PBEsol on HSE06 geometries run on bixbyite In2O3 (Ia-3), interstitial O, charge -1, spin 1/2, about C1 symmetry, nucleus: In with 7 O at 2.15 to 2.42 Å, 2.15 Å from the atom with the most spin (remark: this charge is never the stable one) finished: ¹¹⁵In nuclear quadrupole coupling constant = 154 MHz, spin density integrated over the atom's Voronoi cell = -0.004 electrons
HSE run on InGaZnO4 (P2/m), sulfur replacing oxygen (S_O), Ga and Zn ordered in rows, charge +1, spin 1/2, on the O site with 2 Ga and 2 Zn at a mean 2.03 Å, about Cs symmetry, nucleus: In with 6 O at 2.14 to 2.24 Å, 4.64 Å from the atom with the most spin, mean of 2 alike (remark: this charge is never the stable one) finished: ¹¹⁵In nuclear quadrupole coupling constant = 201 MHz, EFG asymmetry parameter η = 0.51, spin density integrated over the atom's Voronoi cell = 0.000 electrons, N_s↑ − N_s↓ in the atom's PAW sphere = -0.001 electrons, d-orbital spin population in the atom's PAW sphere = 0.001 electrons